First-principles data

Within DFT (PBEsol), an ultrathin sheet of NiV2O6 (biaxially strained in plane by +1%) is found to have an avg. NN distance r_NN of 1.718 Å, a separation of the outermost nuclei along the surface normal of 6.031 Å, a distance from oxygen to the closest atom in its first coordination shell of 1.640 Å and a distance from oxygen to the furthest atom in its first coordination sphere of 1.787 Å. Within DFT (PBE), hexagonal RuCuZn4 (P6/mmm, hexagonal) (keeping the NiCuZn4 lattice) is found to have an avg. NN distance r_NN of 2.484 Å and a mean distance between the ruthenium site and the 14 closest atoms of 2.720 Å. Within DFT (PBEsol), cubic Rb2Se (Fm-3m, cubic) (keeping the Rb2S lattice) is found to have an avg. NN distance r_NN of 3.326 Å and a mean distance between the selenium site and the 8 closest atoms of 3.326 Å. Within rev-vdW-DF2, orthorhombic NiZnO4 (Amm2, orthorhombic) (keeping the NiCdO4 lattice) is found to have an avg. NN distance r_NN of 1.978 Å and a mean distance between the zinc site and the 6 closest atoms of 2.146 Å. Within DFT (PBEsol), CaCu5-type SrCu5 (under biaxial strain of -3% in the (0001) plane, other dimensions fixed) is found to have an avg. NN distance r_NN of 2.527 Å, a distance from strontium to the closest atom in its first coordination shell of 2.902 Å and a distance from strontium to the furthest atom in its first coordination sphere of 3.197 Å. Within DFT (PBE), tetragonal MnFe3Pd2Pt2 (P4mm, tetragonal) (uniaxial [001] strain of -3.6%, laterally clamped) is found to have an avg. NN distance r_NN of 2.645 Å, a distance from palladium to the closest atom in its first coordination shell of 2.630 Å and a distance from palladium to the furthest atom in its first coordination sphere of 2.756 Å. triclinic HfZr3O8 (P1, triclinic) (uniaxial [001] strain of +3%, laterally clamped) was studied in DFT (PBE), where its avg. NN distance r_NN equals 2.090 Å, its distance from hafnium to the closest atom in its first coordination shell equals 2.047 Å and its distance from hafnium to the furthest atom in its first coordination sphere equals 2.346 Å. Within r2SCAN meta-GGA, tetragonal Sc2TaVO8 (I-4, tetragonal) (under biaxial strain of +3% in the (001) plane, other dimensions fixed) is found to have an avg. NN distance r_NN of 1.886 Å, a distance from oxygen to the closest atom in its first coordination shell of 1.741 Å and a distance from oxygen to the furthest atom in its first coordination sphere of 2.227 Å. cubic BaLaTi2O6 (Fm-3m, cubic) ([001], [110] shear strain component = +3.38%) was studied in DFT-LDA, where its avg. NN distance r_NN equals 2.106 Å, its distance from lanthanum to the closest atom in its first coordination shell equals 2.727 Å and its distance from lanthanum to the furthest atom in its first coordination sphere equals 2.793 Å. Within DFT (PBEsol), CaF2-type CoSi2 (under biaxial strain of -2.25% in the (110) plane, other dimensions fixed) is found to have an avg. NN distance r_NN of 2.258 Å, a distance from cobalt to the closest atom in its first coordination shell of 2.258 Å and a distance from cobalt to the furthest atom in its first coordination sphere of 2.274 Å. Within DFT (PBE), RbKAu6S4 (Cm) (-2.25% uniaxial strain along [001], other dimensions held) is found to have an avg. NN distance r_NN of 2.488 Å, a distance from potassium to the closest atom in its first coordination shell of 3.232 Å and a distance from potassium to the furthest atom in its first coordination sphere of 3.988 Å. Within DFT (PBEsol), an ultrathin sheet of GeSe (biaxially strained in plane by +1%) is found to have an avg. NN distance r_NN of 2.501 Å, a separation of the outermost nuclei along the surface normal of 2.623 Å, a distance from germanium to the closest atom in its first coordination shell of 2.501 Å and a distance from germanium to the furthest atom in its first coordination sphere of 2.673 Å. Within DFT-LDA, a sheet of Ga2SeS (-1% biaxial strain in its plane) is found to have an avg. NN distance r_NN of 2.361 Å, a separation of the outermost nuclei along the surface normal of 4.678 Å, a distance from gallium to the closest atom in its first coordination shell of 2.321 Å and a distance from gallium to the furthest atom in its first coordination sphere of 2.402 Å. Within r²SCAN+D3(BJ), trigonal HfZrTi2Se8 (P3m1, trigonal) (under biaxial strain of +2% in the (0001) plane, other dimensions fixed) is found to have an avg. NN distance r_NN of 2.633 Å, a distance from titanium to the closest atom in its first coordination shell of 2.594 Å and a distance from titanium to the furthest atom in its first coordination sphere of 2.594 Å. MoSiC2 (P3m1) (+3% uniaxial strain along [0001], other dimensions held) was studied in r2SCAN meta-GGA, where its avg. NN distance r_NN equals 1.953 Å, its distance from molybdenum to the closest atom in its first coordination shell equals 2.038 Å and its distance from molybdenum to the furthest atom in its first coordination sphere equals 2.167 Å. Within DFT (PBE), rhombohedral ZrTi4V2N7 (R3m, rhombohedral) (under biaxial strain of +2% in the (0001) plane, other dimensions fixed) is found to have an avg. NN distance r_NN of 2.144 Å, a distance from titanium to the closest atom in its first coordination shell of 2.136 Å and a distance from titanium to the furthest atom in its first coordination sphere of 2.170 Å. tetragonal HfVO4 (P4/mmm, tetragonal) (keeping the HfZrO4 lattice) was studied in DFT (PBEsol), where its avg. NN distance r_NN equals 2.167 Å and its mean distance between the vanadium site and the 8 closest atoms equals 2.159 Å. Within DFT (PBE), orthorhombic AuHgPb8 (C222, orthorhombic) (keeping the AuHgSn8 lattice) is found to have an avg. NN distance r_NN of 2.926 Å and a mean distance between the lead site and the 4 closest atoms of 3.047 Å. Within DFT (PBE), InGaScAlO6 (Cm) (+1.5% biaxial strain in the (001) plane, other dimensions held) is found to have an avg. NN distance r_NN of 1.894 Å, a distance from scandium to the closest atom in its first coordination shell of 2.057 Å and a distance from scandium to the furthest atom in its first coordination sphere of 2.311 Å. Within r2SCAN meta-GGA, trigonal Au2CuInSn (P3m1, trigonal) (under biaxial strain of -4.5% in the (11-20) plane, other dimensions fixed) is found to have an avg. NN distance r_NN of 2.621 Å, a distance from indium to the closest atom in its first coordination shell of 2.655 Å and a distance from indium to the furthest atom in its first coordination sphere of 3.156 Å. rhombohedral ScBN2 (R3, rhombohedral) (keeping the AlBN2 lattice) was studied in PBE+D3(BJ), where its avg. NN distance r_NN equals 1.588 Å and its mean distance between the scandium site and the 3 closest atoms equals 2.013 Å. tetragonal CsRbSnBr2Cl4 (I-4m2, tetragonal) ([100], [001] shear strain component = +4.5%) was studied in DFT (PBE), where its avg. NN distance r_NN equals 2.795 Å, its distance from chlorine to the closest atom in its first coordination shell equals 2.484 Å and its distance from chlorine to the furthest atom in its first coordination sphere equals 2.485 Å. monoclinic PbSnBr2I2 (Pm, monoclinic) (under biaxial strain of +2.4% in the (001) plane, other dimensions fixed) was studied in rev-vdW-DF2, where its avg. NN distance r_NN equals 3.094 Å, its distance from tin to the closest atom in its first coordination shell equals 2.939 Å and its distance from tin to the furthest atom in its first coordination sphere equals 3.340 Å. Within r2SCAN meta-GGA, monoclinic WMo3Si8 (C2/m, monoclinic) (under biaxial strain of +1.6% in the (001) plane, other dimensions fixed) is found to have an avg. NN distance r_NN of 2.608 Å, a distance from silicon to the closest atom in its first coordination shell of 2.599 Å and a distance from silicon to the furthest atom in its first coordination sphere of 2.675 Å.